{"compound": "isolated Cu adatom on Cu(111) with 0.25 ML of Ru substituted into the surface layer", "method": "transition-state theory on RPBE with PBEsol's prefactor", "remark": "not checked against measurements; the slab's magnetism may be an artefact; the added element's arrangement is assumed", "adatom hop rate per path along the easy diffusion direction at 25 °C [s⁻¹]": 4e+09, "adatom hop rate per path along the easy diffusion direction at 100 °C [s⁻¹]": 1.4e+10, "adatom hop rate per path along the easy diffusion direction at 250 °C [s⁻¹]": 6.3e+10}
{"compound": "single Cu adatom on the Ru(0001) surface whose outermost layer is one-quarter Mn", "method": "transition-state theory on PBEsol", "remark": "not checked against measurements; the added element's arrangement is assumed", "adatom hop rate per path along the easy diffusion direction at 25 °C [s⁻¹]": 1.8e+09, "adatom hop rate per path along the easy diffusion direction at 100 °C [s⁻¹]": 7.3e+09, "adatom hop rate per path along the easy diffusion direction at 250 °C [s⁻¹]": 3.7e+10, "adatom hop rate per path along the easy diffusion direction at 400 °C [s⁻¹]": 9e+10}